Computed values

Within DFT-HSE06, a Pt interstitial defect in B3 AlSb is found to have a distance from the Pt atom to its nearest neighbour, Al (charge -2) of 2.43 Å.